Simulation summary

The band of the antisymmetric C-H stretch of CH3 bonded to N (the higher in wavenumber of 2 such; 3 modes per cell) at the reacting site after the step Si-H* + HfCp(NMe2)3 → Si-Hf(C5H5)(NMe2)2* + HNMe2 on Si(100)-(2×1), with one H on each dimer atom (1.2 nm² cell) was studied in r2SCAN+rVV10 (remark: the product may have lower forms), where its ω_harm (lowest mode of the band) equals 3049 cm-1 and its upper end of the band's harmonic frequency range equals 3105 cm-1. Within r2SCAN+rVV10, the band of the C-H stretch of CH bonded to two C and Hf (5 modes per cell) at the reacting site before the step O-Hf(C5H5)(NMe2)2* → O-HfH(C5H5)(NMe2)* + MeN=CH2 (earlier: HfCp(NMe2)3 binds at O-H and loses NMe2 as HNMe2) on α-cristobalite SiO₂(101) with a single-silanol density of 4.9 nm⁻² (supercell cross-section 1.6 nm²) (remark: such values missed their lab check in r2SCAN+rVV10) is found to have an ω_harm (lowest mode of the band) of 3202 cm-1 and an upper end of the band's harmonic frequency range of 3233 cm-1.